Simulation summary

aqueous acid–base equilibrium [ScF3(H2O)3] ⇌ H⁺ + [ScF3(OH)(H2O)2]⁻ by LC-ωPBE-D3(BJ)/SMD//B3LYP-D4 with no outer waters and a literature proton hydration energy (remark: the same calculation in ωB97M-V/SMD missed its lab check; the method's mean absolute error on like measurements is 4.1 log units) → ionisation constant pKa at 25 °C 11.7
F diffusion along the coincident-site Cu(111)/Si3N4(0001) heterointerface (β-Si3N4), matched at 9:1 surface cells, rotated by 0°, Si3N4 strained by -0.3% and -0.3% by DFT-r2SCAN (remark: this method missed its lab check; an idealized interface) → solute segregation energy from the preferred site in bulk copper (negative for binding) -2.51 eV
Nb at the (10-13)[1-210] symmetric tilt grain boundary in hcp Ru, substituting for Ru 2.3 Å from the boundary plane, one solute atom per 0.67 nm² by DFT-r2SCAN (remark: this method missed its lab check) → segregation energy ΔE_seg from a bulk Ru substitutional site (negative if bound) -0.15 eV
tantalum trialuminide [I4/mmm], D022 structure, under a constant hydrostatic tension of 2 GPa, in tension along [001], other stresses relaxed, stress and strain counted from the hydrostatic state by DFT-r2SCAN → enthalpy per atom at 1% tensile strain relative to zero strain 1.3 meV/atom, enthalpy per atom at 2.5% tensile strain relative to zero strain 8.1 meV/atom, enthalpy per atom at 5% tensile strain relative to zero strain 31.2 meV/atom, enthalpy per atom at 7.5% tensile strain relative to zero strain 67.4 meV/atom, enthalpy per atom at 10% tensile strain relative to zero strain 114.6 meV/atom, enthalpy per atom at 12.5% tensile strain relative to zero strain 170.9 meV/atom
a-InGaO (In:Ga = 1:5), O atom (bonded to 3 Ga at 1.80 to 2.01 Å), defect-free, quenched sample 7 by DFT-r2SCAN (remark: such values missed their lab check; a learned potential made the glass) → electric quadrupole coupling constant C_Q of the O-17 nucleus 5.74 MHz, quadrupole asymmetry parameter η 0.89
SiO2 (amorphous, surface OH: 4.1 nm⁻²), band of the O-H stretch of hydrogen-bonded OH bonded to Si (the 2nd highest in wavenumber of 3 such; one mode per cell) at the reacting site after the step O-H* + SiMe3(OEt) → O-SiMe2(OEt)* + CH4, 1.5 nm² cell by rev-vdW-DF2 (remark: one small patch, and a learned potential made the glass; the product may have lower forms) → mean bond distance of the stretching bonds 0.995 Å
a-InZnO (In:Zn = 1:1), In atom (bonded to 6 O; 3.72 Å from the defect) at an O vacancy (charge 0; the missing O was bonded to 2 In and 2 Zn; nearest metals In at 1.7 Å, In at 2.0 Å, Zn at 2.1 Å, Zn at 2.5 Å and In at 3.6 Å) by DFT-r2SCAN (remark: such values missed their lab check, which had only other elements; a learned potential made the glass) → ¹¹⁵In NMR quadrupolar coupling parameter C_Q 162 MHz, quadrupole asymmetry parameter η 0.58
zinc oxide, Mo substituting for Zn, charge +3, spin 1/2, about Cs symmetry, nucleus: Zn with 4 O at 1.90 to 2.20 Å, 3.12 Å from the atom with the most spin, mean of 2 alike by DFT-HSE06 (remark: the isotropic part lacks core polarization) → ⁶⁷Zn principal hyperfine coupling constant (smallest in magnitude) 13.8 MHz, zinc-67 hyperfine interaction along the principal axis of intermediate coupling strength 13.9 MHz, principal component of A(⁶⁷Zn) with the largest absolute value 15.1 MHz